F|Ge1Si1|CN at +3% strain with 20×10¹² holes per cm² by Quantum ESPRESSO (PBE, charged gate) => Stark-effect gap shift ΔE_g 22 meV, capacitance-equivalent thickness (CET) 1.76 nm
Ga₃InAs₄ strained by +1% and capped with Al₂Ga₂AsSb₃, cation layer first by DFT (PBEsol) => magnitude of the lattice strain in the barrier layer 3.22 %